First-principles data

Boltzmann equation in r²SCAN run on manganese silicon nitride (MnSiN₂) in P4₁2₁2 (remark: without scattering by spins) finished: highest-to-lowest directional ratio of lattice thermal conductivity κl at 300 K obtained by solving the BTE with r2SCAN force constants = 1.24, lattice thermal conductivity along the least conductive direction at 300 K (r2SCAN) = 16.3 W/(m K), mean κ_lat at T = 300 K obtained by solving the phonon Boltzmann equation with r2SCAN force constants = 17.63 W/(m K)
r²SCAN+U run on VWO₄ in P2/c finished: net magnetic moment μ = 0.00 Bohr magnetons per atom
r²SCAN run on Nb₂WO₆ in P4₂/mnm finished: spectral width of the transparent region above the lowest plasmon frequency = 1.03 eV, hyperbolic bandwidth = 0.69 eV, C*ab = 11, lightness index L* = 67, a* value = 3, yellowness (b*) = 11
HSE06 run on BaCd3Sn4P8 in P-4 finished: calculated band gap Eg = 1.03 eV